formula, symmetry, system, functional, remark, result
Ir, Fm-3m, "cleavage through a sheet of Fe on Ir sites in the (111) plane, 3.91 Fe per nm² or 1 per 4 primitive cells of the plane, neutral cell, cut between atomic planes 2.22 Å apart, with Fe in the crystal before cleaving", r2SCAN meta-GGA, -, Bader charge of Fe 0.95 e; shortest Fe-Ir distance 2.702 Å; magnetic moment of Fe 3.36 μB; expansion normal to the sheet -0.01 Å
"hydroxylated monoclinic HfO2(-111), with 2.3 terminal OH and 2.3 bridging OH per nm², after adding 3.1 HF per nm²", -, "one impact of a neutral 25 eV Ar atom, perpendicular impact, aimed 0.31 Å laterally from a Hf atom lying 2.1 Å beneath the top and 1.68 Å from an O atom 1.6 Å beneath the top, 0 K slab", r²SCAN molecular dynamics, "not checked against measurements; one trajectory, not a mean", kinetic energy of the reflected Ar 11.85 eV; share of its energy that the reflected Ar keeps 47.4 %; exit angle of the reflected Ar (from the normal) 17 degrees; scattering angle of the reflected Ar (from its incident direction) 163 degrees
amorphous SiO2 (1.4 free OH per nm²), -, "reaction Si* + 4 CH3OH(g) → Si vacancy holding 4 H + Si(OCH3)4(g) at a top Si atom (originally bonded to 4 O), 1.45 nm² surface cell", RPBE//r²SCAN+rVV10, "r2SCAN+rVV10 missed its lab check on which materials etch; a state may be metastable; another Si also takes a fifth neighbour, which the equation doesn't show; one patch of a glass that a learned potential made; the site is in a strained three-membered ring; the surface is metastable, as it has a lower form", overall reaction energy per atom removed -1.36 eV
ordered Hf0.5Zr0.5O2, "Pc, #7", "La–Ta defect pair (La_Zr–Ta_Hf), polar orthorhombic phase, Hf and Zr in alternate (001) planes, charge +1, spin 1/2, about C1 symmetry, nucleus: O with 1 O at 2.07 Å, 1 Hf at 2.08 Å, 1 Zr at 2.12 Å and 1 La at 2.32 Å, with the most spin", PBEsol on HSE06 geometries, "a lower, rearranged state exists", isotropic ¹⁷O hyperfine coupling a -38.8 MHz; axial ¹⁷O hyperfine coupling b (A∥ = a + 2b) -69.7 MHz; quadrupole coupling eQVzz/h of ¹⁷O -6.79 MHz; net spin on the atom (in its Voronoi cell) 0.437 electrons
ZrSi2, "Cmcm, #63", "freestanding 0.48-nm-thick (110)-oriented thin film, 8 atomic planes, both surfaces truncated at the Si plane 0.37 Å above the next Si plane", RPBE on rescaled r²SCAN geometries, not checked against measurements; partly reconstructed from the ideal cut, "excess energy over the bulk crystal (0 K, surplus atoms referred to diamond Si) 0.565 eV/atom; excess energy per nominal surface area (0 K, surplus atoms referred to diamond Si) 1.27 J/m²"
gas-phase reaction Sn(CH3)3Cl + HCl → Sn(CH3)2Cl2 + CH4, -, -, ωB97X-D3(BJ), -, Sn-C distance (reacting bond in the first reactant) 2.12 Å; Sn-C Mayer bond order (reacting bond in the first reactant) 1.05; Hirshfeld charge on the Sn in the first reactant 0.54 e; H-Cl distance (reacting bond in the second reactant) 1.28 Å; H-Cl Mayer bond order (reacting bond in the second reactant) 0.99
"Mg-substituted 4H-SiC (P63mc, 6.25% of C atoms replaced, dopant density 3.0×10²¹ cm⁻³)", -, "periodic array of neutral dopants, site beside 4 Si (quasi-cubic), at the undoped r2SCAN lattice, site symmetry 1, no spin-orbit coupling", TASK on r²SCAN geometries, "not checked against measurements; the structure may be peculiar to so small a cell; another form is close in energy, and other methods may prefer it; the conduction band edge is ill-defined", shift on doping of the lowest level into which the conduction band edge splits -0.736 eV; spectral weight of the lowest level into which the conduction band edge splits 8 %; shift on doping of the second-lowest level into which the conduction band edge splits -0.159 eV; spectral weight of the second-lowest level into which the conduction band edge splits 24 %; shift on doping of the third-lowest level into which the conduction band edge splits -0.047 eV; spectral weight of the third-lowest level into which the conduction band edge splits 16 %
inward Cl diffusion at Rh(110), -, "areal density 1.6 Cl nm⁻², inward hop from the lowest-energy on-surface site to the lowest-energy site between 2.15 and 4.3 Å deep", RPBE + harmonic transition-state theory on rescaled rev-vdW-DF2 geometries and vibrations, not checked against measurements; a lower route may have been missed, log10 of the rate constant in s⁻¹ (200 °C) -69.8; log10 of the rate constant in s⁻¹ (300 °C) -55.6; log10 of the rate constant in s⁻¹ (400 °C) -45.6